formula & symmetry & case & method & NQCC of ¹¹⁵In [MHz] & spin density integrated over the atom's Voronoi cell [electrons] \\
\hline
c-In$_{2}$O$_{3}$ & - & N in an interstitial position (N$_{\mathrm{i}}$), charge +1, spin 1, about C1 symmetry, nucleus: In with 6 O at 2.09 to 2.36 Å and 1 N at 2.33 Å, 2.33 Å from the atom with the most spin & PBEsol on HSE06 geometries & 135 & 0.014 \\
InGaZnO4 & P2/m & Si on Ga's site next to a vacancy of In, Ga and Zn ordered in rows, charge -1, spin 1/2, on the In site with 6 O at a mean 2.19 Å, about C1 symmetry, nucleus: In with 6 O at 2.09 to 2.25 Å, 2.24 Å from the atom with the most spin & PBEsol on HSE06 geometries & 141 & -0.005 \\